Calculated properties

1. amorphous Ga2O3, O atom (bonded to 3 Ga; 2.98 Å from the defect) at interstitial H (charge -1; as H on metal; nearest metals Ga at 1.7 Å, Ga at 1.8 Å, Ga at 2.6 Å, Ga at 2.9 Å and Ga at 3.2 Å): r²SCAN (remark: such values missed their lab check; a learned potential made the glass; usually not the lowest form at this charge) electric quadrupole coupling constant C_Q of the O-17 nucleus 6.93 MHz, EFG tensor asymmetry 0.71
2. polar orthorhombic (Pca21) Hf0.5Zr0.5O2 with Ce on 12.5% of the cation sites, (001) film at 0% biaxial strain, one quasi-random Hf14Zr14Ce4O64 cell, uniform polarization reversal through the tetragonal structure: HSE06 on r2SCAN+rVV10 geometries (remark: not checked against measurements) transition-state energy for polarization switching, relative to the initial polar state 41.2 meV per formula unit
3. fcc Ag, substitutional beryllium atom: GGA-PBEsol (remark: this method missed its lab check) elastic dipole P, with Pij = P δij (positive for expansion of the host) -4.6 eV
4. zinc-blende GaP [F-43m], Sc on Ga's site: DD-RSH-CAM dNN(Sc–P) at q = 0 2.47 Å, magnitude of the Sc displacement from its lattice site for defect charge 0 0.12 Å
5. Ag atom at the coherent Ir/Ru interface with Ir(111) ∥ Ru(0001), one solute atom per 0.77 nm², matched at 1:1 surface cells, rotated by 0°, Ru strained by 0.5% and 0.5%: GGA-PBEsol (remark: not checked against measurements; an idealized interface, with no sites tried inside the Ru) E_seg at the most favorable segregation site, relative to a substitutional site in bulk Ir (negative if bound) -0.10 eV
6. a 2-atom Au cluster on bare NiAl(110), lowest heaped or upright form: r2SCAN+rVV10 smallest Au-Au separation within the cluster 2.51 Å, shortest interatomic distance to Ni in the surface 2.54 Å, net atomic charge summed over the cluster, Bader method -0.93 e, μ_spin(cluster), Hirshfeld 0.0 Bohr magnetons, cluster–support adhesion energy, E_adh (gas-phase cluster fixed in the adsorbed geometry as reference, positive for binding) 3.21 eV
7. substitutional W–V_Al pair diffusion along the Σ3 (112)[1-10] symmetric tilt grain boundary in CsCl-type IrAl: r²SCAN (remark: not checked against measurements; may depend on the cell's width; not relaxed in its magnetic state) segregation energy relative to the same defect in bulk IrAl (negative = favourable) -0.71 eV
8. monoclinic ZrO2 [No. 14], Ta_Zr-H_i pair, in its lowest form at each charge: HSE (remark: the supercell may bias an open shell's anisotropy; not checked against measurements) thermodynamic transition level ε(0/-1) relative to the valence band maximum at a hydrostatic volumetric strain of -1.5% 5.005 eV, thermodynamic transition level ε(0/-1) relative to the valence band maximum at a hydrostatic volumetric strain of +1.5% 4.911 eV, ε(0/-1) − E_VBM at -2% biaxial (001) strain 5.136 eV, ε(0/-1) − E_VBM at +2% biaxial (001) strain 4.807 eV, thermodynamic transition level ε(0/-1) relative to the valence band maximum, uniaxial stress along [100] giving -1% strain 5.003 eV, thermodynamic transition level ε(0/-1) relative to the valence band maximum, uniaxial stress along [100] giving +1% strain 4.890 eV
9. bilayer of MoSSe (S-Mo-Se from the bottom) on MoSSe (Se-Mo-S from the bottom) in AbA AbA stacking, under a vertical pressure of 1 GPa, sites lettered from the bottom, anions in capitals: HSE06-D3(BJ) on r2SCAN+rVV10 geometries (remark: not checked against measurements; sensitive to the layer spacing, which this method didn't relax) enthalpy relative to AbA BcB stacking 161.89 meV per unit cell
10. Ga-on-As substitution close to the Al2O3/In0.5Ga0.5As(110) heterointerface, 9.1 Å into the In0.5Ga0.5As from interface 2, the lower (110) face of In0.5Ga0.5As against Al2O3, at a site bonded to 2 Ga + 2 In: HSE (remark: one site in one model; this method missed its lab check) ε(-1/-2) − E_VBM, a-Al2O3 3.89 eV, conduction band minimum of amorphous Al2O3 minus the (-1/-2) charge transition level 1.54 eV
11. reaction Ru(PhEt)(chd)* → Ru(cyclo[C(CH2CH2)CHCHCHCHCH])(chd)* + H* on Ru(10-15) precovered with 5.9 O per nm², 1.69 nm² cell, PhEt: ethylbenzene, chd: 1,3-cyclohexadiene: harmonic transition-state theory on RPBE//rev-vdW-DF2 (remark: a bond is so stretched that an adsorbate may be little more than its pieces; the layer rearranges into a higher form than its reference, and a lower one may exist; the search may have missed a lower arrangement of the layer; may be too fast, as any rise to the separated fragments isn't counted; the reactant is unbound in this method, so this means little) log10 of the forward rate coefficient in s⁻¹ at 200 °C 5.4, log10 of the forward rate coefficient in s⁻¹ at 300 °C 6.6, log10 of the forward rate coefficient in s⁻¹ at 400 °C 7.4
12. diamond (C), B_C-Ge_C pair, charge +1: r²SCAN (remark: such values missed their lab check; one k-point can split like atoms by about 0.3 eV) initial-state contribution to the C 1s XPS binding-energy shift from the pristine crystal, averaged over 3 atoms 1.8 Å from the defect centre 0.55 eV, initial-state contribution to the C 1s XPS binding-energy shift from the pristine crystal, averaged over 3 atoms 2.3 Å from the defect centre 0.05 eV, initial-state contribution to the C 1s XPS binding-energy shift from the pristine crystal, averaged over 2 atoms 2.6 Å from the defect centre 0.78 eV, initial-state contribution to the C 1s XPS binding-energy shift from the pristine crystal, averaged over 3 atoms 3.0 Å from the defect centre 1.29 eV, mean C 1s BE shift vs. defect-free bulk in the initial-state approximation (2 atoms 3.4 Å from the defect centre, lower-valued of 2 groups at this distance) 0.88 eV, initial-state C 1s core-level binding energy shift relative to the pristine crystal, averaged over 3 atoms at 3.4 Å from the defect center (higher value of 2 inequivalent site types at that distance) 0.94 eV
13. hafnon (HfSiO4), La_Hf, charge 0, spin 1/2, about C1 symmetry, nucleus: O with 1 Si at 1.65 Å and 1 Hf at 2.09 Å, with the most spin: HSE (remark: the defect's images may have set the spin's place) isotropic part of the ¹⁷O hyperfine tensor -56.5 MHz, ¹⁷O anisotropic hfi parameter (A∥ − a)/2 -91.4 MHz, oxygen-17 quadrupole coupling constant (QCC) -9.21 MHz, asymmetry parameter of the electric-field-gradient (EFG) tensor 0.79, Voronoi spin population of the atom 0.557 electrons, integrated s spin density inside the atomic PAW sphere 0.011 electrons
14. AlN, Ca_Al-Mg_Al pair, charge +1, spin 3/2, about Cs symmetry, nucleus: N with 2 Al at 1.86 to 1.87 Å, 1 Mg at 2.11 Å and 1 Ca at 2.20 Å, with the most spin: DD-PBE0 on HSE06 geometries (remark: a state with opposed spins is lower; the ground state is unsure) isotropic hyperfine parameter A_iso of ¹⁴N 6.06 MHz, ¹⁴N dipolar HFCC A_dip (A∥ = A_iso + 2A_dip) 11.7 MHz, ¹⁴N nuclear quadrupole coupling constant 5.81 MHz, Voronoi spin population of the atom 0.767 electrons
15. reaction Ir(C2H4)2(acac)* → Ir(CH3C(O)CC(CH3)O)(C2H4)2* + H* on Ir(111) precovered with 5.6 CO per nm², 1.61 nm² cell, acac: acetylacetonate: rev-vdW-DF2 (remark: the barrier may be too high, as the path starts above the reactants' lowest state) breaking C-H bond distance at the TS 1.45 Å, abs(ν_imag) at the TS, rigid slab 663 cm-1, Bader charge on the adsorbate in the transition state (net) -0.03 e, ZPE(TS) − ZPE(reactant state) -0.23 eV
16. beta-SiC, B_C-B_C pair, 3C polytype, charge -1, spin 1/2, about C2v symmetry, nucleus: Si with 2 C at 1.88 Å and 2 B at 1.96 to 1.97 Å, 1.96 Å from the atom with the most spin: HSE (remark: the isotropic part lacks core polarization) ²⁹Si principal hyperfine coupling constant (smallest in magnitude) -25.0 MHz, ²⁹Si A-tensor principal component of second-largest magnitude 53.4 MHz, ²⁹Si A-tensor eigenvalue of greatest magnitude 56.0 MHz
17. unpassivated Co(0001) surface, reaction OMe* → H2C=O* + H* (ligand's decomposition on a metal; following MeOH → OMe* + H), 0.84 nm² cell: transition-state theory on rev-vdW-DF2//r2SCAN+rVV10 log₁₀ of the first-order rate constant for barrier crossing at 100 °C, in s⁻¹ 2.4, log₁₀ of the first-order rate constant for barrier crossing at 200 °C, in s⁻¹ 4.6, log₁₀ of the first-order rate constant for barrier crossing at 300 °C, in s⁻¹ 6.0, log₁₀ of the first-order rate constant for barrier crossing at 400 °C, in s⁻¹ 7.1
18. cleavage of the PtO–cod bond of adsorbed PtO(cod) on the (111) surface of Pt, cod: 1,5-cyclooctadiene: RPBE//rev-vdW-DF2 (remark: a much lower path may exist; DFT didn't follow the whole path) activation energy from the adsorbed reactant 2.47 eV
19. alpha-quartz SiO2 [P3221], N on O's site next to interstitial H, net spin 1 μB at charge +1 and 0 μB at charge 0: r²SCAN (remark: from an extrapolated curve; such values missed their lab check) ΔE_rel at q = +1, initial geometry q = 0 1.03 eV, Huang-Rhys parameter for charge state +1, from the relaxed geometry of charge state 0 19
20. non-polar orthorhombic (Pbcn) HfO2 with Se on 3.12% of the anion sites, stress-free, Hf32O62Se2 cell: HSE06 on r2SCAN+rVV10 geometries (remark: not checked against measurements) ΔE relative to the polar Pca2_1 phase -53.3 meV per formula unit
21. amorphous Hf2Si2O5N2, reaction Hf-O + H2 → Hf-H + H-O of one molecule with one Hf-O bond, at one 2.21 Å bond picked for a low transition state, with the attacked Hf bonded to 6 O, and the leaving O to 3 Hf at angles of 99° and 137° to the bond, before the molecule comes: r2SCAN+rVV10 (remark: a learned potential made the glass) q_Bader(attacked Hf) 2.64 e, q_Bader(leaving O) -1.29 e
22. amorphous In-Ga-O with In:Ga = 1:5, O atom (bonded to 3 Ga; 2.87 Å from the defect) at interstitial H (charge -1; as H on metal; nearest metals Ga at 1.6 Å, Ga at 2.3 Å, Ga at 2.4 Å, Ga at 2.9 Å and In at 3.2 Å): HSE06 on r2SCAN geometries (remark: such values missed their lab check; a learned potential made the glass; usually not the lowest form at this charge) electric quadrupole coupling constant C_Q of the O-17 nucleus 6.46 MHz
23. one boron atom introduced into the amorphous TiN structure, mean over cells, at the highest saddle of the easiest endless path: r²SCAN (remark: a learned potential made the glass) nearest-neighbour distance of B 1.40 Å, first-shell coordination number of B 5.5
24. cubic BN (F-43m) with Se on 1.56% of the N sites (1.3×10²¹ cm⁻³), periodic array of neutral dopants, at the undoped r2SCAN lattice, no spin-orbit coupling: TASK on r2SCAN geometries (remark: not checked against measurements) v_doped/v_undoped (band velocity at the Fermi surface, supercell folding corrected) 0.99, fraction of spectral weight remaining in the unfolded band at the Fermi surface (FS) 91 %, proportion of the band's wavefunction weight on Se sites at E = EF 4.0 %, percentage contribution of the replaced atom to the undoped band at the Fermi level 0.6 %